Simulation summary

We ran r²SCAN+rVV10 on Co (0001) (P6₃/mmc)/BaNb₂O₆ (001) (C222₁) (remark: this method failed a lab check: work of separation) and found that its work of separation is 1.46 J/m².
When HoRh (110) (Pm3̄m)/Ru (101̄1) (P6₃/mmc), lattice match 3 is calculated with r²SCAN+rVV10, the work of separation is 4.14 J/m², the shortest distance across is 2.56 Å and the contact potential is -1.24 eV.
When P63/mmc MoS2(0001) on P-4m2 InGaP2(112) [zincblende (110)] is calculated with r²SCAN+rVV10, the work of separation is 0.270 J/m², the shortest distance across is 3.25 Å and the interface dipole is 0.0613 eV.
When Cmc21 Ge2ON2(110) on P31c Si3N4(10-10) is calculated with r²SCAN+rVV10, the work of separation is 2.43 J/m², the shortest distance across is 1.71 Å and the interface dipole is 0.824 eV.
We ran r²SCAN+rVV10 on C2 Ni5Ge3(100) on P4/mbm V3B2(100) and found that its work of separation is 5.30 J/m², its shortest distance across is 2.01 Å and its contact potential is 0.639 eV.
When Au (111) (Fm3̄m)/BaB₂Se₆ (001) (Cmce) is calculated with r²SCAN+rVV10 (remark: this method failed a lab check: work of separation), the work of separation is 0.567 J/m².
We ran r²SCAN+rVV10 on Fm-3m ZrO2(110) on I-43d Bi4Si3O12(110) and found that its work of separation is 1.52 J/m², its shortest distance across is 2.05 Å and its interface dipole is -1.22 eV.
When Hf (101̄0) (P6₃/mmc)/Ra (100) (Im3̄m) is calculated with r²SCAN+rVV10, the work of separation is 1.61 J/m², the shortest distance across is 3.34 Å and the contact potential is 1.68 eV.
When BiTi₈O₇ (010) (Cmmm)/Al (100) (Fm3̄m) is calculated with r²SCAN+rVV10, the work of separation is 1.51 J/m², the shortest distance across is 2.54 Å and the contact potential is -1.13 eV.
When LaCuOS (102) (P4/nmm)/AlP (100) (F4̄3m) is calculated with r²SCAN+rVV10, the work of separation is 1.35 J/m², the shortest distance across is 1.76 Å and the interface dipole is -1.45 eV.
When NiAs (101̄1) (P6₃/mmc)/BaWO₄ (001) (I4₁/a) is calculated with r²SCAN+rVV10 (remark: this method failed a lab check: work of separation), the work of separation is 0.846 J/m².
When Zr₅Si₃ (101̄1) (P6₃/mcm)/Tm (0001) (P6₃/mmc) is calculated with r²SCAN+rVV10, the work of separation is 2.88 J/m², the shortest distance across is 2.79 Å and the contact potential is 0.0414 eV.
When Fm-3m LaMg3(111) on Pm-3m Sc3InN(100) is calculated with r²SCAN+rVV10, the work of separation is 1.89 J/m², the shortest distance across is 2.62 Å and the contact potential is -0.0898 eV.
When P63/mmc Zr(0001) on Fm-3m PbF2(111) is calculated with r²SCAN+rVV10 (remark: this method failed a lab check: work of separation), the work of separation is 2.33 J/m².
When P63/mmc NiAs(10-11) on Pnma NiSi(001) is calculated with r²SCAN+rVV10, the work of separation is 2.97 J/m², the shortest distance across is 2.23 Å and the contact potential is 0.00546 eV.
When PtCoO₂ (011̄2) (R3̄m)/ZnRh₂O₄ (110) (Fd3̄m) is calculated with r²SCAN+rVV10 (remark: this method failed a lab check: work of separation), the work of separation is 1.87 J/m².
We ran r²SCAN+rVV10 on Ni₃Se₂ (101̄1) (R32)/MoN (101̄0) (P6₃mc) and found that its work of separation is 1.81 J/m² and its shortest distance across is 1.89 Å.
When I-42d CuAlS2(101) on P-3m1 BaMg2Bi2(0001), fit 2 is calculated with r²SCAN+rVV10, the work of separation is 0.658 J/m², the shortest distance across is 2.41 Å and the interface dipole is 1.45 eV.
We ran r²SCAN+rVV10 on KCl (100) (Fm3̄m)/CaTe (100) (Fm3̄m) and found that its work of separation is 0.548 J/m², its shortest distance across is 3.01 Å and its interface dipole is -1.79 eV.
When I4/mmm In(110) on Fm-3m CaO(100) is calculated with r²SCAN+rVV10 (remark: this method failed a lab check: work of separation), the work of separation is 0.644 J/m².
When R-3c Zr3O(10-11) on Pnma ZrPtGe(100) is calculated with r²SCAN+rVV10, the work of separation is 3.33 J/m², the shortest distance across is 2.56 Å and the contact potential is -1.83 eV.
When Nb₅Te₄ (110) (I4/m)/Ti₅Te₄ (110) (I4/m) is calculated with r²SCAN+rVV10, the work of separation is 0.707 J/m², the shortest distance across is 2.74 Å and the contact potential is 0.252 eV.
When V₂C (010) (Pbcn)/TiGe₂ (010) (Fddd) is calculated with r²SCAN+rVV10, the work of separation is 3.61 J/m², the shortest distance across is 2.08 Å and the contact potential is -1.02 eV.
We ran r²SCAN+rVV10 on the polar orthorhombic hafnia-structured ZrO₂ (110)–RuAl (110) interface (remark: this method failed a lab check: a work of adhesion's change between two substrates) and found that its work of separation is 1.76 J/m², its work of adhesion (at most twice the metal's surface energy) is 1.76 J/m² and its contact angle is 110 degrees.